Simulation summary

1. gas-phase formation of Sn(OH)₂Cl₂ and HCl from Sn(OH)Cl₃ and H₂O by protonolysis: ωB97X-D3(BJ) Sn–Cl bond distance (reacting bond, first reactant) 2.28 Å, Mayer bond order of the first reactant's reacting tin–chlorine bond 1.04, Sn partial charge in the first reactant (Hirshfeld scheme) 0.63 e, separation between the H and O atoms of the second reactant's reacting bond 0.96 Å, Mayer bond order of the reacting H-O bond in the second reactant 1.00
2. silyl-transfer reaction SnCl₂ + Si₂Cl₆ → Sn(SiCl₃)Cl + SiCl₄ in the gas phase: ωB97X-D3(BJ) Sn–Cl bond distance (reacting bond, first reactant) 2.35 Å, Mayer bond order of the first reactant's reacting tin–chlorine bond 1.01, Sn partial charge in the first reactant (Hirshfeld scheme) 0.49 e, Si-Si bond length (reacting bond, second reactant) 2.31 Å, Mayer bond order of the reacting Si–Si bond in the second reactant 0.90, Hirshfeld partial charge on Si at the reaction site of the second reactant 0.24 e
3. gas-phase Sn(CH₃)Cl₃···Al(CH₃)₃ adduct formed prior to ligand exchange to Sn(CH₃)₂Cl₂ and Al(CH₃)₂Cl, 2S+1 = 1: ωB97X-D3(BJ) d(Sn–Cl) for the bond broken by the reaction 2.34 Å, Mayer bond order of the reaction's scissile Sn–Cl bond 0.83, d(Al–C) for the bond broken by the reaction 1.97 Å, Mayer bond order of the reaction's scissile Al–C bond 1.02, Sn-C bond distance (bond that forms during the reaction) 3.44 Å, Sn-C Mayer bond order (bond formed by the reaction) 0.05
4. product complex of the vapor-phase ligand redistribution SnH₃Cl + AlH₃ → SnH₄ + AlH₂Cl, 2S+1 = 1: ωB97X-D3(BJ) d(Sn–Cl) for the bond broken by the reaction 3.39 Å, Mayer bond order of the reaction's scissile Sn–Cl bond 0.07, d(Al–H) for the bond broken by the reaction 1.90 Å, Mayer bond order of the reaction's scissile Al–H bond 0.25, Sn-H bond distance (bond that forms during the reaction) 1.75 Å, Sn-H Mayer bond order (bond formed by the reaction) 0.68
5. gas-phase SnHCl₃···BH₃ adduct formed prior to ligand exchange to SnH₂Cl₂ and BH₂Cl, 2S+1 = 1: ωB97X-D3(BJ) d(Sn–Cl) for the bond broken by the reaction 2.28 Å, Mayer bond order of the reaction's scissile Sn–Cl bond 1.05, d(B–H) for the bond broken by the reaction 1.28 Å, Mayer bond order of the reaction's scissile B–H bond 0.59, Sn-H bond distance (bond that forms during the reaction) 1.94 Å, Sn-H Mayer bond order (bond formed by the reaction) 0.35
6. homogeneous gas reaction SnCl₄ + SiHCl → Sn(SiHCl₂)Cl₃ (bond insertion): ωB97X-D3(BJ) separation in the product of the tin and chlorine atoms whose bond was cleaved 3.67 Å, Mayer bond order (MBO) of the cleaved Sn–Cl bond in the product 0.03, length of the newly formed Sn–Si bond in the product 2.53 Å, Mayer's bond order for the new tin-silicon bond in the reaction product 0.84, length of the newly formed Si–Cl bond in the product 2.03 Å, Mayer's bond order for the new silicon-chlorine bond in the reaction product 1.22
7. the gas-phase ligand exchange SnCl4 + GeH4 → SnHCl3 + GeH3Cl: ωB97X-D3(BJ) Sn–Cl bond distance (reacting bond, first reactant) 2.28 Å, Mayer bond order of the first reactant's reacting tin–chlorine bond 1.04, Sn partial charge in the first reactant (Hirshfeld scheme) 0.56 e, separation between the Ge and H atoms of the second reactant's reacting bond 1.53 Å, Mayer bond order of the reacting Ge-H bond in the second reactant 0.96, Hirshfeld partial charge on the Ge atom of the second reactant 0.24 e
8. gas-phase formation of SnBrCl and HCl from SnCl₂ and HBr by protonolysis: ωB97X-D3(BJ) Sn–Cl bond distance (reacting bond, first reactant) 2.35 Å, Mayer bond order of the first reactant's reacting tin–chlorine bond 1.01, Sn partial charge in the first reactant (Hirshfeld scheme) 0.49 e, separation between the H and Br atoms of the second reactant's reacting bond 1.42 Å, Mayer bond order of the reacting H-Br bond in the second reactant 0.99